1. CdHgZn3Te5 (Imm2): r²SCAN (remark: without LO-TO splitting) highest optical phonon frequency at Γ 188 1/cm
2. Ga5N4P (Imm2): LDA calculated bandgap 0.00 eV
3. tetragonal Li2RaPbSe4 (I-42m), on the lattice of Li2RaGeSe4: HISS calculated smallest valence-to-conduction band gap at the same k-point 2.055 eV
4. rhombohedral Zn2GaAl3O8 (R-3m): PET-MAD-S 1.6 (machine-learned potential) bulk modulus B 193 GPa
5. trigonal Pb2CdS3 (P-3m1): GGA-PBEsol Debye temperature (elastic) 221.5 K
6. gallium nitride, +3% shear strain between [0001] and [1-100]: r²SCAN average nearest-neighbor distance 1.945 Å, minimum first-shell distance around Ga 1.944 Å, longest Ga bond length in the first coordination shell 1.956 Å
7. tetragonal CuInSiS4 (I-4), -1% biaxial strain in the (001) plane: r²SCAN min. optical phonon freq. at Γ (imag. as negative) 84.97 1/cm, average electronic part of the relative permittivity 6.218, polarization-averaged long-wavelength refractive index 2.494
8. orthorhombic TaNb2 (Cmcm): HSE N(E) within ~0.2 eV of EF 1.172 states/eV per atom
9. Sc2S2Se (Immm): r²SCAN me* 0.49 m_e
10. tetragonal LiCuIn2Se4 (I-42m): PET-OMat-S (machine-learned potential) Hill shear modulus 18.04 GPa, Young's modulus (Voigt–Reuss–Hill average) 47.22 GPa, elastic constant C11 57.24 GPa, elastic constant C12 35.80 GPa, elastic constant C13 32.89 GPa, elastic constant C33 53.72 GPa
11. tetragonal Zr3FeRh2 (P4/mmm): GGA-PBEsol (remark: without LO-TO splitting) highest optical phonon frequency at Γ 214 1/cm
12. orthorhombic zinc orthostannate (Cmmm): LDA volume 11.2 Å^3/atom